| crystal | case | method | remark | result |
|---|---|---|---|---|
| outward migration of oxygen at Ir(111) | θ_O = 15.5 nm⁻² (9 atoms/cell), least-bound atom, IS: lowest minimum at depth 2.15–4.3 Å, FS: lowest subsurface minimum at depth ≤ 2.15 Å, rest of the adlayer still adsorbed | BEEF-vdW + harmonic transition-state theory on rescaled rev-vdW-DF2 geometries and vibrations | not checked against measurements; a lower route may have been missed; the saddle leads to a state with a displaced host atom | lg(k/s⁻¹) at 200 °C -9.7; lg(k/s⁻¹) at 300 °C -5.7; lg(k/s⁻¹) at 400 °C -2.9 |
| amorphous In-Ga-Zn oxide (In:Ga:Zn = 1:2:1) | Zn atom (bonded to 4 O at 1.98 to 2.01 Å), defect-free, quenched sample 6 | r2SCAN | such values missed their lab check; a learned potential made the glass | ⁶⁷Zn NQCC (C_Q) 26.0 MHz; quadrupolar asymmetry 0.24 |
| α-gallium(III) nitride | fluorine–fluorine defect pair (F_N–F_N), charge +1, spin 1/2, about C1 symmetry, nucleus: F with 2 Ga at 1.94 to 2.02 Å and 1 F at 2.22 Å, part of the defect, 4.18 Å from the atom with the most spin | HSE06 | this charge is never the stable one; rough, as it's sensitive to the k-mesh; in a test radical the isotropic part was over 25% off the all-electron value | ¹⁹F hyperfine A-tensor eigenvalue with the smallest absolute value 2.72 MHz; ¹⁹F hyperfine A-tensor eigenvalue with the second-largest absolute value 3.54 MHz; largest-magnitude principal value of the ¹⁹F hyperfine tensor 5.40 MHz; core contribution to the ¹⁹F Fermi-contact hyperfine coupling -0.11 MHz |
| Ca-substituted InAs (F-43m, In-site dopant fraction 6.25%, dopant concentration 1.1×10²¹ cm⁻³) | periodic dopant array, charge state q = 0, cell fixed to the undoped r2SCAN+rVV10 lattice, no SOC | HSE06 on r²SCAN geometries | this method missed its lab check | upward shift of the absorption onset energy 0.776 eV; hole conductivity effective mass 0.598 m_e; unscreened Drude plasma energy 1.60 eV |